Computed values

At the HSE06 + transition-state theory with a kT/h prefactor level, Si dangling bond with two N and one O back bonds near the Si(001)/Si2N2O interface (3.5 Å into the amorphous Si2N2O from interface 1, total charge +1, reaction: among the atoms of Si-H + H on an anion, a step that breaks O-H and forms H-H) (remark: one path at one site in one model; a more direct path may be much lower; the H2 is bound to the site; not checked against measurements) shows an order of magnitude, log10(k/s⁻¹), of the forward rate with zero-point vibrational energy correction at 125 °C of 5.7 and an order of magnitude, log10(k/s⁻¹), of the forward rate with zero-point vibrational energy correction at 400 °C of 8.9. According to r2SCAN ΔSCF on r2SCAN+rVV10 geometries, an N atom (bonded to 2 C and In, and to Ga of the surface) of intact adsorbed In(NMe2)3 on bare non-crystalline InGaZnO4 (adsorption density 0.86 nm⁻²) (remark: not checked against measurements; one small patch, and a learned potential made the glass) has a core-level N 1s binding-energy shift (relative to N bonded to 2 C and In in gaseous In(NMe2)3) of 0.96 eV, an initial-state part of the N 1s shift (relative to N bonded to 2 C and In in gaseous In(NMe2)3) of 2.14 eV and a final-state (screening) part of the N 1s shift (relative to N bonded to 2 C and In in gaseous In(NMe2)3) of -1.18 eV. According to scalar-relativistic r2SCAN, the Ne + Mg system (two neutral atoms in free space) (lowest-energy state found, separate α and β spatial orbitals) has a N↑ − N↓ at 2.6 Å separation of 0.00, a N↑ − N↓ at 2.8 Å separation of 0.00, a N↑ − N↓ at 3 Å separation of 0.00 and a N↑ − N↓ at 3.25 Å separation of 0.00. According to r2SCAN+rVV10, the reaction SiHCl3(g) → SiCl3* + H* (dissociative adsorption) at the two atoms of the upper terrace's last dimer (bare Si and bare Si) on clean 2×1-reconstructed Si(001) surface containing rebonded SB steps (lateral cell area of 4.73 nm²) (remark: the steps were kept buckled, though a level form with spins is lower in some methods) has a zero-point energy correction to the activation energy from the adsorbed state of -0.03 eV, a zero-point energy correction to the transition-state energy relative to the separated reactants of -0.02 eV, a zero-point vibrational contribution to ΔE_ads in the pre-reaction state of 0.01 eV and a zero-point energy correction to the reaction energy from the separated reactants to the product of 0.02 eV. According to one-shot HSE06 on r2SCAN+rVV10 orbitals and geometries, an isolated slab of 6 cation layers cleaved from bulk brookite TiO2 parallel to (001) (orientation given for a 9.2 × 5.4 × 5.1 Å bulk cell, uncapped film at its equilibrium in-plane lattice constants, areas referred to the as-cut film) (remark: not checked against measurements; one-shot gaps come out too wide in this compound; the k-mesh can miss a band edge) has an EA (average of both surfaces) of 3.89 eV and a calculated energy gap (counting any surface states) of 4.3 eV. According to PBE0-D3(BJ)//ωB97X-D3(BJ), SbBr⁻ formation by electron attachment to gas-phase SbFBr with loss of a neutral fluorine atom (remark: not checked against measurements) has a thermodynamic threshold energy at 0 K of 2.66 eV. At the r2SCAN meta-GGA level, a Ga vacancy near the interface of Al2O3 on GaN(0001) (3.4 Å into the GaN from interface 1, the Ga face, (0001), of GaN against Al2O3, at a site bonded to 4 N, Fermi level at the VBM of GaN, against α-Ga) (remark: one site in one model; the defect moves or rebonds away from this site; includes a wider rearrangement of the stack; not converged with the cell's size; not checked against measurements) shows an E_f (q = +4) of 3.84 eV, an E_f (q = +3) of 3.72 eV and an E_f (q = +2) of 4.60 eV. According to RPBE, cubic Ta (tantalum metal) (space group Im-3m, #229) (under [110] uniaxial tensile stress) (remark: past the first instability in r2SCAN) has a Cauchy stress at 25% tensile strain of 29.3 GPa, a Cauchy stress at 27.5% tensile strain of 30.5 GPa, a Cauchy stress at 30% tensile strain of 31.3 GPa, a Cauchy stress at 32.5% tensile strain of 31.8 GPa, a Cauchy stress at 35% tensile strain of 31.9 GPa and a Cauchy stress at 37.5% tensile strain of 31.7 GPa. At the r2SCAN-D4//PBE0-D3(BJ) level, the gas-phase reaction [Mo(NH2)5]2 → 2 Mo(NH2)5 (remark: not checked against measurements; a ground state's spin is unsure) shows a ΔH_diss(298 K) of 53.0 kJ/mol. At the PBEsol ΔSCF on r2SCAN geometries level, substitutional S on the N site (S_{N}) in beta-silicon nitride (charge -3, on the N site with 3 Si at 1.73 to 1.74 Å, atom: Si with 3 N at 1.98 to 1.99 Å, 1 S at 2.20 Å and 2 Si at 2.45 Å, 1.2 Å from the defect) (remark: such values missed their lab check; the frozen core may make Si's shifts 10 to 20% too large) shows a ΔBE(Si 2p) vs. defect-free bulk of -2.53 eV. At the r2SCAN+rVV10//rev-vdW-DF2 level, CF3CCHC(CF3)O(a) → CF3CCHC(CF2)O(a) + F(a) on the Al-terminated (001) face of θ-CuAl2 (remark: not checked against measurements; the surface itself rearranges) shows an energy of reaction with all species adsorbed separately of -1.88 eV. At the r2SCAN+rVV10 level, initially bare CoSi2(111), ending in a Si-Co-Si trilayer, after adsorbing 12.8 F per nm² (A = 1.10 nm² per surface cell) (remark: a rebuilt layer, which a real surface needn't reach) shows a mean net atomic charge (Bader) before modification, surface Si that gains 1 added F neighbours of 0.41 e, a q_Si from Bader analysis, averaged over surface Si with 1 bonded added F, after modification of 1.14 e, a dbb(Si–Co), mean over intact back bonds, before modification, surface Si bonded to 1 added F of 2.264 Å and a mean Si–Co back-bond length after modification, intact back bonds of surface Si bonded to 1 added F of 2.325 Å. According to r2SCAN meta-GGA, Mo on Ta's site in TaC (space group Fm-3m) has a QTAIM atomic charge q(Mo) of 1.37 e, a local magnetic moment on Mo of 0.0 μ_B, a defect relaxation volume of -1.2 Å³ and a shortest Mo-C interatomic distance of 2.23 Å. At the r2SCAN meta-GGA level, Cu diffusing by the vacancy mechanism in cubic W (tungsten) (space group Pm-3n, #223) (W-site substitutional–vacancy pair, vacancy also on the W site) shows a Bader charge of Cu in the lowest-energy configuration of -0.51 e, a magnetic moment of the copper atom in the minimum-energy configuration of 0.0 μ_B, a ground-state relaxation volume of -11.0 Å³ and a minimum Cu-W distance in the ground state of 2.74 Å. At the r2SCAN meta-GGA level, an O atom (bonded to 4 In; 2.65 Å from the defect) at an O vacancy holding two H (charge +2; as one H on metal and a hydroxyl; the missing O was bonded to 1 In and 3 Zn; nearest metals In at 2.0 Å, Zn at 2.1 Å, Zn at 2.3 Å, Zn at 2.8 Å and Zn at 3.1 Å) in amorphous 3:1:1 indium-gallium-zinc oxide (remark: not checked against measurements; a learned potential made the glass; without the cell's charged background, about 0.2 eV higher per unit of positive charge; with the core hole its sign may differ) shows an initial-state O 1s core-level binding energy shift relative to the O average in the defect-free film of 0.52 eV and an O 1s BE shift (initial state only, same atom, defective minus pristine) of 0.16 eV. At the r2SCAN-D4//ωB97X-D3(BJ) level, the gas-phase dissociation Au(PF3) → Au + PF3 (remark: not checked against measurements) shows a ΔE_diss(0 K) of 1.15 eV.